We ran r2SCAN on tetragonal NaAgAl3Si (space group P4/nmm) (spin-orbit: if heavy) and found that its electron-phonon resistivity at 300 K along the direction of highest conductivity is 13.87 uOhm cm, its ratio of the resistivity along the least conductive direction to that along the most conductive is 147.50, its ρph(77 K) from Ziman's formula (r2SCAN, with any SOC correction) is 2.80 uOhm cm, its (1/ρ)(dρ/dT) of the phonon-limited resistivity at 300 K in r2SCAN with any SOC correction is 0.380 % per K, its r2SCAN Drude scattering time τ of electrons at 300 K, including any SOC correction is 16.2 fs and its r²SCAN intraband plasma frequency with spin-orbit coupling correction, if any is 3.82 eV.
When orthorhombic Ca2ScO3 (space group Immm) is calculated with r2SCAN, the electron-phonon resistivity at 300 K along the direction of highest conductivity is 21.90 uOhm cm.
We ran r2SCAN on trigonal YZr2N3 (space group P-3m1) (spin-orbit: if heavy) and found that its electron-phonon resistivity at 300 K along the direction of highest conductivity is 17.95 uOhm cm, its ratio of the resistivity along the least conductive direction to that along the most conductive is 1.17, its ρph(77 K) from Ziman's formula (r2SCAN, with any SOC correction) is 1.51 uOhm cm, its (1/ρ)(dρ/dT) of the phonon-limited resistivity at 300 K in r2SCAN with any SOC correction is 0.441 % per K, its r2SCAN Drude scattering time τ of electrons at 300 K, including any SOC correction is 6.7 fs and its r²SCAN intraband plasma frequency with spin-orbit coupling correction, if any is 6.20 eV.
We ran r2SCAN on tetragonal RbCu6As2 (space group I4/mmm) and found that its electron-phonon resistivity at 300 K along the direction of highest conductivity is 18.76 uOhm cm, its ratio of the resistivity along the least conductive direction to that along the most conductive is 17.68, its phonon-limited resistivity at 77 K from the Ziman formula (r2SCAN) is 5.45 uOhm cm, its r2SCAN phonon-limited TCR at 300 K is 0.348 % per K, its Drude relaxation time at 300 K (r2SCAN) is 8.7 fs and its plasma energy ħω_p (r2SCAN) is 4.54 eV.